Simulation summary

Formula & Symmetry & Case & Theory & Result \\
\hline
TiNiGe2 & P4/nmm & (100) surface, 7.4 Å film & LDA & D(E) averaged from about 0.2 eV below to about 0.2 eV above E$_F$ 0.841 states/eV per atom \\
PtPd$_3$Ga$_4$ & R3 & substitutional Au on the Pd site, 1 in every 12 substituted & HSE06 & substitution energy 1.04 eV \\
CaMg$_6$Y & P4/mmm & - & r2SCAN & D(E) averaged from about 0.4 eV below to about 0.4 eV above E$_F$ 0.686 states/eV per atom \\
Mg$_2$Al$_3$B$_{10}$ & P6/mmm & substitutional Ga on the Al site (site 1 of 2), Ga doping level: 8.33% & r2SCAN & D(E) averaged from about 0.4 eV below to about 0.4 eV above E$_F$ 0.097 states/eV per atom \\